Simulation summary

[DFT (r2SCAN)] Ir3CaSi2 (space group P6/mmm): N(EF) = 0.32 per eV per atom
[DFT (r2SCAN)] Ba2Pt3ZnGa4 (space group P-4m2): N(EF) = 0.51 per eV per atom
[r2SCAN+rVV10] LaBa3S4 (space group P2/c): N(EF) = 0.30 per eV per atom
[DFT (r2SCAN)] Y8CP3S4 (space group R-3m): N(EF) = 0.29 per eV per atom
[DFT (r2SCAN)] InPd14Hf (space group P4/mmm): N(EF) = 0.84 per eV per atom
[DFT (r2SCAN)] Ga2Eu (space group Imma): N(EF) = 0.49 per eV per atom
[DFT (r2SCAN)] InIr4La2Ge3 (space group P-4m2): N(EF) = 0.61 per eV per atom
[DFT (r2SCAN)] Al3Pd12Nb (space group P4/mmm): N(EF) = 0.46 per eV per atom